In experiments on InAgTe2 (chalcopyrite, I-42d), the density is 6.12 g/cm³ (X-ray). According to DFT-r2SCAN, tetragonal InAgTe2 [P-42_1m, No. 113] has a cell length a of 7.290 Å, a cell length c of 4.375 Å, a density ρ of 6.827 g/cc, a mean NN distance of 2.882 Å, a shortest In–neighbor distance in the first coordination shell of 2.953 Å and a first-shell In bond distance (max.) of 3.137 Å.
According to CHGNet 0.3.0 (machine-learned potential), orthorhombic SnGeO4 [Cmmm, No. 65] ((010) biaxial strain, ε = -1.5%) has a lowest zone-centre optic mode frequency (negative when imaginary) of 57.55 cm^-1.
According to DFT-PBE, spinel FeCr2S4 [Fd-3m] (-1.5% biaxial strain in the (001) plane) (remark: not the ground state; doubtful) has a density of electronic states g(E) within roughly 0.4 eV on either side of the Fermi level of 0.662 states/eV per atom and an electron spin polarization in an energy window around E_F of -36.92 %.
According to DFT-PBE, tetragonal Pb2SnTiO6 [I4mm, No. 107] has a cell volume per atom of 14.9 Å³ per atom.
According to DFT (LDA), ZnCu2SnO4 [P4mm] (remark: doubtful) has a density of electronic states g(E) within roughly 0.2 eV on either side of the Fermi level of 0.316 states/eV per atom.
According to MACE-MPA-0 (machine-learned potential), orthorhombic caesium lead iodide [Amm2, No. 38] has a total energy with respect to the Pm-3m structure of -18.70 meV atom⁻¹.
According to GFN1-xTB (tight binding), orthorhombic WTiS4 [Imma, No. 74] (at p = 20 GPa) has a cell volume per atom of 13.7 Å³ per atom.
According to DFT-PBEsol, orthorhombic FeNi2 [Cmcm, No. 63] has a formation energy per atom of -0.06 eV atom⁻¹.
According to DFT-PBEsol, B1 indium(III) antimonide (+1.5% biaxial (001) strain at constant perpendicular cell length) has a density of electronic states g(E) within roughly 0.2 eV on either side of the Fermi level of 0.640 states/eV per atom, an average v_F of 9.936 10⁵ m/s, a ΔE vs. the undeformed cell of 5.179 meV atom⁻¹ and an average in-plane normal stress (+ tensile, − compressive) of 1.889 GPa.
At the vdW-DF2 level, orthorhombic Ca2Hf2SiCl5 [Immm, No. 71] (remark: doubtful) shows a density of electronic states g(E) within roughly 0.2 eV on either side of the Fermi level of 0.375 states/eV per atom.
Experimentally, B (β-rhombohedral, R-3m) has a hole mass of 1.8 m_e. According to DFT-r2SCAN, α-boron has a hole eff. mass (directional harmonic avg.) of 0.274 m0.
According to DFT-r2SCAN, orthorhombic GaAl2P2As [Imm2, No. 44] (shear strain of +4.5% between the [001] and [100] directions) has a calculated E_g (direct) of 1.893 eV.
At the DFT-PBEsol level, rhombohedral In3AlO6 [R3, No. 146] ((0001) biaxial strain, ε = -1.2%) shows a cell length a of 5.269 Å, a cell length c of 14.22 Å, a density ρ of 6.812 g/cc, a mean NN distance of 1.984 Å, a shortest O–neighbor distance in the first coordination shell of 1.906 Å and a first-shell O bond distance (max.) of 2.268 Å.
According to PBE+D3(BJ), HfSnS2Se2 [P3m1] (+3% biaxial strain in the (0001) plane) has a calculated band-gap energy of 0.54 eV.
According to MACE-MPA-0 (machine-learned potential), rutile germanium oxide [P4_2/mnm, No. 136] (+2.4% biaxial (001) strain at constant perpendicular cell length) has a ΔE vs. the undeformed cell of 12.80 meV atom⁻¹ and an average in-plane normal stress (+ tensile, − compressive) of 8.053 GPa.
At the PET-MAD-S 1.6 (machine-learned potential) level, rock-salt LaSe [Fm-3m] (remark: without LO-TO splitting) shows a highest-frequency Γ mode without LO–TO splitting of 169 cm^-1.
At the DFT-PBE level, orthorhombic ZnSiN2 [Pna21] (+1.5% uniaxial strain along [010]) shows a hole eff. mass (directional harmonic avg.) of 1.143 m0, a ΔE vs. the undeformed cell of 1.973 meV atom⁻¹ and a σ (uniaxial, tension positive) of 4.071 GPa.
According to MS2, Pd2Ni6GeSi7 [Pm] (-2.25% uniaxial strain along [010], other dimensions held) has a density of electronic states g(E) within roughly 0.4 eV on either side of the Fermi level of 0.276 states/eV per atom.
At the DFT-PBE level, Al2AgCu [P-6m2] shows a density of electronic states g(E) within roughly 0.2 eV on either side of the Fermi level of 0.313 states/eV per atom and an average v_F of 8.535 10⁵ m/s.
At the MACE-MPA-0 (machine-learned potential) level, trigonal Zn4SSeTe2 [P3m1, No. 156] shows a formation energy per atom of -0.58 eV atom⁻¹.
According to WC, Sr2HfNbO6 [I4/m] has a formation energy per atom of -3.37 eV atom⁻¹.
According to DFT-r2SCAN, CsFe2O3 [C2/m] has a magnetic moment of 0.17 μB per atom.
According to DFT-PBEsol, monoclinic Mo5CrN6 [C2/m, No. 12] (-3% biaxial (001) strain at constant perpendicular cell length) has a density of electronic states g(E) within roughly 0.4 eV on either side of the Fermi level of 0.521 states/eV per atom, a ΔE vs. the undeformed cell of 49.56 meV atom⁻¹ and an average in-plane normal stress (+ tensile, − compressive) of -29.51 GPa.
At the RPBE level, hexagonal lanthanum oxysulfide ((0001) biaxial strain, ε = -0.75%) shows a lowest zone-centre optic mode frequency (negative when imaginary) of 101.9 cm^-1.